Computed values

Compound, Space group, System, Theory, Result
GaAl2P2As, I-4m2, "+4.5% uniaxial strain along [110], other dimensions held", PET-MAD-S 1.6 (machine-learned potential), "energy relative to the unstrained cell 15.00 meV/atom; uniaxial stress, positive in tension 4.968 GPa"
TaIn3, I4/mmm, -, BEEF-vdW, volume 21.6 Å³ per atom
InCrO2, R-3m, +1.5% biaxial strain in the (11-20) plane, optB88-vdW, density of states within about 0.2 eV of the Fermi level 0.292 states/eV per atom; mean Fermi velocity 2.261 10⁵ m/s; largest spin moment on one atom 2.807 μB
Sr3Ag2Mg2P4, P-3m1, -, optB88-vdW, hole mass (harmonic mean over directions) 0.138 m_e
ZnPt₂Si₂, "C2/m, no. 12", -, hybrid DFT (HSE06), density of states within about 0.2 eV of the Fermi level 0.223 states/eV per atom
CaLa₂Te₃, "P-3m1, no. 164", -, DFT (PBEsol), formation energy -1.61 eV per atom
LaLi₄In, "Cmmm, no. 65", -, PET-OMAD-S (machine-learned potential), formation energy -0.11 eV per atom
D022 TaPd3, I4/mmm, -, r²SCAN+SOC, density of states within about 0.2 eV of the Fermi level 0.337 states/eV per atom; mean Fermi velocity 5.524 10⁵ m/s
Pt₂Co₃, "R-3m, no. 166", -, DFT (PBEsol), formation energy 0.01 eV per atom
SrMg₆In₂, "P4/mmm, no. 123", -, hybrid DFT (HSE06), bulk modulus 36 GPa
ScAgTe₂, "P-3m1, no. 164", -, B1WC, calculated smallest direct gap 1.738 eV
half-Heusler ZrCoAs, -, -, SCAN0, calculated smallest direct gap 3.800 eV